First-principles data

r2SCAN predicts that B on C's site next to interstitial C in 4H-SiC [P63mc] (4H polytype, charge -1, Cs symmetry, local vibrational mode: the 2nd highest of 3 found about its light atoms) has a Δω_harm (¹²C→¹³C at defect C) of -29.6 cm^-1.

r2SCAN predicts that the tin-nitrogen pair (Sn(Si)–N(i)) in diamond cubic silicon [Fd-3m] (charge +1, Cs symmetry, local vibrational mode: the 2nd highest of 3) (remark: the structure may be metastable in r2SCAN) has an isotopic shift in harmonic frequency on replacing the defect's ¹⁴N with ¹⁵N of -19.4 cm^-1.

r2SCAN predicts that the carbon-tin pair (C(O)–Sn(Hf)) in monoclinic hafnia (charge +2, at a 3-fold site of O, C1 symmetry, local vibrational mode: the 2nd highest of 3) (remark: its lab check passed, but had no case like this) has a Δω_harm (¹²C→¹³C at defect C) of -23.4 cm^-1 and a change in harmonic vibrational frequency on ¹⁸O labelling of one ¹⁶O lying 1.39 Å from the C of the defect of -9.9 cm^-1.

r2SCAN predicts that the nitrogen-lithium pair (N(O)–Li(i)) in low quartz (silica) (charge +1, C1 symmetry, local vibrational mode: the only one, in a phonon gap) (remark: its lab check passed, but had no case like this) has an isotopic shift in harmonic frequency on replacing the defect's ¹⁴N with ¹⁵N of -13.9 cm^-1 and a change in harmonic vibrational frequency on ¹⁸O labelling of a neighbouring ¹⁶O atom of -28.0 cm^-1.